Computed values

Q: What does r2SCAN give for the 189Os Mössbauer spectrum of OsBaRb2O6 [R-3, #148]?
A: The quadrupole coupling (Os) is 0.03 mm/s, the field gradient Vzz (Os) is 0.039 ×10²¹ V/m² and the field gradient's asymmetry (Os) is 0.00.

Task: estimate the r²SCAN+rVV10 result for the 189Os Mössbauer spectrum of C12H8Cl2N2O2Os [Pc, #7].
Answer: quadrupole coupling (Os) 26.09 mm/s, field gradient Vzz (Os) 36.6 ×10²¹ V/m² and field gradient's asymmetry (Os) 0.07

Q: What does r2SCAN give for the 189Os Mössbauer spectrum of Os2Ce [Fd-3m, #227]?
A: The quadrupole coupling (Os) is -19.75 mm/s, the field gradient Vzz (Os) is -27.7 ×10²¹ V/m² and the field gradient's asymmetry (Os) is 0.00.

Q: What does r2SCAN give for the 121Sb Mössbauer spectrum of AgSbSe2 [I41/amd, #141]?
A: The quadrupole coupling (Sb) is -2.21 mm/s and the field gradient Vzz (Sb) is 5.03 ×10²¹ V/m².

Task: estimate the r2SCAN result for the 189Os Mössbauer spectrum of BaOs4Sb12 [Im-3].
Answer: quadrupole coupling (Os) 8.16 mm/s, field gradient Vzz (Os) 11.5 ×10²¹ V/m² and field gradient's asymmetry (Os) 0.00

Task: estimate the r2SCAN result for the 189Os Mössbauer spectrum of OsCa2Na3O6 [C2/m, #12].
Answer: quadrupole coupling (Os) -2.72 mm/s, field gradient Vzz (Os) -3.82 ×10²¹ V/m² and field gradient's asymmetry (Os) 0.07

Task: estimate the r2SCAN result for the 189Os Mössbauer spectrum of OsCdAc2O8 [P-1, #2].
Answer: quadrupole coupling (Os) -7.18 mm/s, field gradient Vzz (Os) -10.1 ×10²¹ V/m² and field gradient's asymmetry (Os) 0.77

Task: estimate the r²SCAN+rVV10 result for the 189Os Mössbauer spectrum of Os2CoF12 [P-1, #2].
Answer: quadrupole coupling (Os) -0.21 mm/s, field gradient Vzz (Os) -0.30 ×10²¹ V/m² and field gradient's asymmetry (Os) 0.70

Task: estimate the r2SCAN result for the 189Os Mössbauer spectrum of Li5OsO5 [C2/m].
Answer: quadrupole coupling (Os) 9.11 mm/s, field gradient Vzz (Os) 12.8 ×10²¹ V/m² and field gradient's asymmetry (Os) 0.23

Task: estimate the r2SCAN result for the 189Os Mössbauer spectrum of OsNa2O4 [P-62m, #189].
Answer: quadrupole coupling (Os) 8.71 mm/s, field gradient Vzz (Os) 12.2 ×10²¹ V/m² and field gradient's asymmetry (Os) 0.07

Q: What does r2SCAN give for the 189Os Mössbauer spectrum of Li4TiOsO6 [C2]?
A: The quadrupole coupling (Os) is 2.34 mm/s, the field gradient Vzz (Os) is 3.28 ×10²¹ V/m² and the field gradient's asymmetry (Os) is 0.84.

Task: estimate the r²SCAN+rVV10 result for the 121Sb Mössbauer spectrum of IrCa6Sb2 [P-62m, #189].
Answer: quadrupole coupling (Sb) -0.12 mm/s, field gradient Vzz (Sb) 0.26 ×10²¹ V/m² and field gradient's asymmetry (Sb) 0.00

Task: estimate the r2SCAN result for the 189Os Mössbauer spectrum of Os2DyK3O9 [P-3m1, #164].
Answer: quadrupole coupling (Os) -0.93 mm/s, field gradient Vzz (Os) -1.30 ×10²¹ V/m² and field gradient's asymmetry (Os) 0.00

Task: estimate the r2SCAN result for the 189Os Mössbauer spectrum of OsInCa2O6 [P21/c, #14].
Answer: quadrupole coupling (Os) -1.76 mm/s and field gradient Vzz (Os) -2.46 ×10²¹ V/m²

Q: What does r2SCAN give for the 189Os Mössbauer spectrum of OsNiBi2O8 [P-1, #2]?
A: The quadrupole coupling (Os) is 13.26 mm/s, the field gradient Vzz (Os) is 18.6 ×10²¹ V/m² and the field gradient's asymmetry (Os) is 0.39.

Q: What does r2SCAN give for the 189Os Mössbauer spectrum of OsCd2Na3O6 [C2/m, #12]?
A: The quadrupole coupling (Os) is -3.17 mm/s, the field gradient Vzz (Os) is -4.45 ×10²¹ V/m² and the field gradient's asymmetry (Os) is 0.27.